DFT results

DFT (LDA) predicts that Pt3Ir in Pm-3m has a theoretical band gap of 0.00 eV.
PBE0 predicts that delafossite CuInO2 in R-3m has a theoretical band gap of 2.47 eV.
AM05 gives RuNbWTa in F-43m a theoretical band gap of 0.00 eV.
GW (G₀W₀@PBE) gives B2AsSb in P-4m2 (+2.4% biaxial strain in the (001) plane) a theoretical band gap of 1.00 eV.